Task: estimate the HSE06 result for the (1 0 0) Y2MnAsO8 surface (space group I-4m2) (thickness t = 3.5 Å).
Answer: calculated band gap 3.15 eV

Task: estimate the r2SCAN result for the (1 1 0) Si4C surface (space group I41/amd) (thickness t = 9.9 Å).
Answer: work function 4.54 eV

Q: What does r²SCAN+rVV10 give for Au2FeCoF12 (space group P-1) (remark: doubtful)?
A: The mean electron mass is 2.47 m_e.

Task: estimate the DD-RSH-CAM result for Ge substituting for Bi in Ca4BiTe2I (space group I4/mmm) (1 in 4).
Answer: net spin moment of the cell 1 μB and largest spin moment on one atom 0.256 μB

Q: What does HSE06 give for the (11-20) surface of Y4PtZn2Al intermetallic (space group R-3m) (thickness t = 12.4 Å)?
A: The work function is 3.60 eV.

Task: estimate the r²SCAN+rVV10 result for CrIr2Rh intermetallic (space group P4/mmm).
Answer: density of states within about 0.4 eV of the Fermi level 0.764 states/eV per atom, spin polarisation near the Fermi level 32.70 % and largest spin moment on one atom 2.394 μB

Q: What does HSE06 give for the point defect Zn_Al in ordered Ga0.75Al0.25P0.5As0.5 (space group P-4m2) (sublattice concentration 1/4) (remark: doubtful: it includes the strain energy of another functional's geometry)?
A: The substitution energy is 1.69 eV.

Task: estimate the MN15 result for GaAl5P4As2 (space group P3m1).
Answer: calculated widest gap near the Fermi level 3.046 eV and calculated gap between filled and empty levels 3.046 eV